crystal	symmetry	case	theory	remark	result
trigonal SrInO6I	P312	-	GGA-PBEsol	-	lowest zone-center optical phonon frequency (negative if imaginary) 96.49 cm^-1; direction-averaged optical dielectric constant 3.492; isotropically averaged refractive index n(λ → ∞) 1.869; refractive index difference n_e − n_o -0.168
rhombohedral FeCo4	R-3m	cell parameters taken from IrCo4	PET-OMat-S (machine-learned potential)	-	lowest zone-center optical phonon frequency (negative if imaginary) 64.32 cm^-1
orthorhombic ordered YSBr0.5I0.5	Pmm2	cell parameters taken from Sc2S2BrI	r²SCAN+D3(BJ)	-	lowest zone-center optical phonon frequency (negative if imaginary) 36.43 cm^-1
trigonal InGa2AsSb2	P3m1	-4.5% (10-10) biaxial strain, out-of-plane dimension fixed	r²SCAN	-	lowest zone-center optical phonon frequency (negative if imaginary) 26.60 cm^-1
rhombohedral BiAlF6	R-3	under 12 GPa pressure	HSE	-	lowest zone-center optical phonon frequency (negative if imaginary) 100.0 cm^-1
cubic NaSrP	F-43m	-	optB88-vdW	-	lowest zone-center optical phonon frequency (negative if imaginary) 172.6 cm^-1
trigonal ordered In0.25Ga0.75Te0.5S0.5	P3m1	under 6 GPa pressure	vdW-DF3-opt1	-	lowest zone-center optical phonon frequency (negative if imaginary) 34.02 cm^-1
MgCd4O5	I-4	-1.5% uniaxial strain along [001]	PBEsol0+SOC	-	lowest zone-center optical phonon frequency (negative if imaginary) 86.28 cm^-1
rhombohedral Ag2Cu3Ge	R-3m	-	PET-OMat-S (machine-learned potential)	-	lowest zone-center optical phonon frequency (negative if imaginary) 52.22 cm^-1
trigonal Sr2CaSe3	P-3m1	-	DFT-LDA	-	lowest zone-center optical phonon frequency (negative if imaginary) 84.01 cm^-1
rhombohedral Cd2Be3S3Se2	R3m	-	HSE	-	lowest zone-center optical phonon frequency (negative if imaginary) 33.52 cm^-1
orthorhombic Ir2In2B	Immm	-	PET-MAD-S 1.6 (machine-learned potential)	-	lowest zone-center optical phonon frequency (negative if imaginary) 98.66 cm^-1
orthorhombic SnO2	Pbca	-	CAM-B3LYP	doubtful: this method may have relaxed the cell to another structure than the given one	lowest zone-center optical phonon frequency (negative if imaginary) 79.92 cm^-1
clinobisvanite (VBiO4)	-	-	r²SCAN	-	lowest zone-center optical phonon frequency (negative if imaginary) 55.46 cm^-1
rhombohedral InSbO2	R-3m	-	HSE	-	lowest zone-center optical phonon frequency (negative if imaginary) 76.50 cm^-1
trigonal LuZr3In2	P-3m1	-	GGA-PBEsol	-	lowest zone-center optical phonon frequency (negative if imaginary) 62.54 cm^-1
rhombohedral Mg3Sc2O6	R3m	-	GGA-PBEsol	-	lowest zone-center optical phonon frequency (negative if imaginary) 78.57 cm^-1; direction-averaged optical dielectric constant 3.703; isotropically averaged refractive index n(λ → ∞) 1.924; refractive index difference n_e − n_o -0.065
cubic Li2O	Fm-3m	-	optB88-vdW	-	lowest zone-center optical phonon frequency (negative if imaginary) 440.0 cm^-1
tetragonal Zr6WPt	I4/mmm	-	MACE-MPA-0 (machine-learned potential)	-	lowest zone-center optical phonon frequency (negative if imaginary) 79.14 cm^-1
monoclinic Sr6AsN	C2/m	uniaxial ε_[100] = -3%, ε_⊥ = 0	CHGNet 0.3.0 (machine-learned potential)	-	lowest zone-center optical phonon frequency (negative if imaginary) 35.27 cm^-1
Ca2RuIrGaSi	Pmm2	+4.5% shear strain between [010] and [100]	PET-MAD-S 1.6 (machine-learned potential)	-	lowest zone-center optical phonon frequency (negative if imaginary) 123.4 cm^-1
AlO	Immm	-	GGA-PBEsol	-	lowest zone-center optical phonon frequency (negative if imaginary) 324.9 cm^-1; average lattice thermal conductivity at 300 K 42.21 W/mK; isotropic average of the lattice thermal conductivity tensor at 300 K in the absence of isotopic disorder 42.23 W/mK
rhombohedral La2Ge2Se	R-3m	-	r²SCAN	-	lowest zone-center optical phonon frequency (negative if imaginary) 87.37 cm^-1
cubic Ta2MoPt	Fm-3m	-	SevenNet-l3i5 (machine-learned potential)	-	lowest zone-center optical phonon frequency (negative if imaginary) 46.52 cm^-1